Simulation summary

When Al at an interstitial site (Alᵢ) in h-BN (space group P6₃/mmc, #194) is calculated with HSE06 (remark: this charge state isn't settled), the distance from the Al atom to its nearest neighbour, N (charge -2) is 1.86 Å.